DFT results

Crystal  Space group  Method  Result
In₄S₅  I4/m  DFT (r2SCAN)  shear modulus 32 GPa; Young's modulus 83 GPa
Ca6BiS2ClF10  I4mm  hybrid DFT (HSE06)  calculated least direct gap 1.28 eV